Computed values

Calculations on Mo at the (11-21)[1-100] symmetric tilt grain boundary in hcp Ru (one solute atom per 0.84 nm²) with DFT-PBEsol (remark: the same calculation in r2SCAN missed its lab check) yield a segregation energy at the most stable site, relative to a substitutional site in bulk Ru (negative = favorable segregation) of -0.18 eV.
With DFT-r2SCAN, we obtain for titanium at the coincidence-lattice interface of ruthenium (0001) with the nitrogen-terminated (111) face of TiN (substituting on the most compressed Ru site, one solute atom per 1.01 nm², matched at 16:13 surface cells, rotated by 13.9°, TiN strained by 0.3% and 0.3%) (remark: not checked against measurements; an idealized interface, with no sites tried inside the TiN) a segregation energy relative to a substitutional site in bulk Ru (negative = favorable segregation) of -1.96 eV.